Computed values

## Sc3CNS in P-3m1
DFT-r2SCAN results
absorption of a small sphere in water (400 to 700 nm): 13 μm²/μm³
absorption of a small sphere in water (700 to 1350 nm): 7.3 μm²/μm³

## Sc4AsP2S in P2/m
DFT-r2SCAN results
absorption of a small sphere in water (400 to 700 nm): 12 μm²/μm³
absorption of a small sphere in water (700 to 1350 nm): 9.4 μm²/μm³

## Sc3Co2Si7 in Cmmm
DFT-r2SCAN results
absorption of a small sphere in water (400 to 700 nm): 13 μm²/μm³
absorption of a small sphere in water (700 to 1350 nm): 5.1 μm²/μm³

## ZrIrPdCu in Pmmm
DFT-r2SCAN results
absorption of a small sphere in water (400 to 700 nm): 7.0 μm²/μm³
absorption of a small sphere in water (700 to 1350 nm): 1.8 μm²/μm³

## BaCoZn2Ga in P4/mmm
DFT-r2SCAN results
absorption of a small sphere in water (400 to 700 nm): 12 μm²/μm³
absorption of a small sphere in water (700 to 1350 nm): 3.6 μm²/μm³

## Pd2SnGe in P21/m
DFT-r2SCAN results
absorption of a small sphere in water (400 to 700 nm): 15 μm²/μm³
absorption of a small sphere in water (700 to 1350 nm): 5.0 μm²/μm³

## Ba2PdAs2 in C2/m
r2SCAN+rVV10 results
absorption of a small sphere in water (400 to 700 nm): 15 μm²/μm³
absorption of a small sphere in water (700 to 1350 nm): 7.3 μm²/μm³

## Ba2Ag3In6 in P-62m
DFT-r2SCAN results
absorption of a small sphere in water (400 to 700 nm): 16 μm²/μm³
absorption of a small sphere in water (700 to 1350 nm): 4.6 μm²/μm³

## BaY4Al5 in P4/mmm
DFT-r2SCAN results
absorption of a small sphere in water (400 to 700 nm): 14 μm²/μm³
absorption of a small sphere in water (700 to 1350 nm): 3.7 μm²/μm³

## Sr3Mg2Zn4 in C2/m
DFT-r2SCAN results
absorption of a small sphere in water (400 to 700 nm): 33 μm²/μm³
absorption of a small sphere in water (700 to 1350 nm): 4.5 μm²/μm³

## Ca4Ag2N in I41/amd
DFT-r2SCAN results
absorption of a small sphere in water (400 to 700 nm): 30 μm²/μm³
absorption of a small sphere in water (700 to 1350 nm): 17 μm²/μm³

## Ti6IrC4 in Cmcm
DFT-r2SCAN results
absorption of a small sphere in water (400 to 700 nm): 13 μm²/μm³
absorption of a small sphere in water (700 to 1350 nm): 4.7 μm²/μm³